Simulation summary

ZrTiPd2Cu2Al2 (P-4m2) was studied in r2SCAN, where its formation energy equals -0.59 eV/atom.

Within r2SCAN, Zr4PdSn (P4/mcc) is found to have a formation energy of -0.45 eV/atom.